Computed values

r2SCAN+U run on SrMnTeO6 in No. 149 finished: splitting between the top valence band and the next same-spin band = 0.01 eV
r2SCAN+rVV10 run on Cs3K2P4 in No. 12 finished: splitting between the top valence band and the next same-spin band = 0.40 eV
r²SCAN run on BiAmV2O8 in No. 119 finished: splitting between the top valence band and the next same-spin band = 0.07 eV
r2SCAN+rVV10 run on NaAg2SeCl8 in P2/m finished: splitting between the top valence band and the next same-spin band = 0.02 eV